| Formula | Space group | Method | Cell volume per atom [Å³/atom] |
|---|---|---|---|
| InNi2Sb3 | P21 | r2SCAN+rVV10 | 21 |
| N2SiZn | P41212 | r2SCAN meta-GGA | 11 |
| AgC3Zn5 | Pc | r2SCAN meta-GGA | 13 |
| AlO5Sr2Y | P21/c | r2SCAN meta-GGA | 15 |